DFT results

DFT-LDA predicts that monoclinic ordered Sn<sub>0.25</sub>Ge<sub>0.75</sub>S [C2/m] (-2% biaxial strain in the (001) plane) has an atomic volume of 19.4 Å^3/atom.